Calculated properties

Compound & Symmetry & Theory & Result \\
\hline
AlRb2H5 & P4/mmm, tetragonal & DFT (r2SCAN) & quadrupole coupling size (Al) 13.0 MHz; highest NQR line (Al) 3.91 MHz \\
Al2Hf3 & P42/mnm, tetragonal & DFT (r2SCAN) & wavelength (dip in reflectance) 450 nm; reflectance (dip in reflectance) 40 % \\
LaCO & C2/m, monoclinic & DFT (r2SCAN) & mean Bader basin volume (La) 19.5 Å³; mean Bader basin volume (C) 17.1 Å³; mean Bader basin volume (O) 15.2 Å³ \\
Li2Cd2SbP & R3m & r2SCAN shifted to the HSE06 gap & refractive index at 589 nm (across c) 3.85; refractive index at 589 nm (along c) 3.65 \\
GaCo2Sr & P63/mmc, hexagonal & DFT (r2SCAN) & width of hyperbolic range 0.61 eV; mean interband ε2 from 800 to 2500 nm 14 \\
AlAg12Mg3 & P4/mmm, tetragonal & DFT (r2SCAN) & interband ε2 (3 eV) 6.4; interband ε2 (5 eV) 3.4 \\
Zr4Hf3MgN8 & R-3m, rhombohedral & DFT (r2SCAN) & reflectance (450 nm) 39 %; reflectance (550 nm) 83 %; reflectance (633 nm) 87 %; reflectance (650 nm) 88 % \\
MgCa12Sr3 & P4/mmm, tetragonal & DFT (r2SCAN) & plasma frequency 2.86 eV; rms Fermi velocity 3.21 ×10⁵ m/s; resistivity times mean free path 21.2 ×10⁻¹⁶ Ω m²; lowest plasma frequency 2.46 eV; highest plasma frequency 3.04 eV; resistivity times mean free path along best axis 19.1 ×10⁻¹⁶ Ω m² \\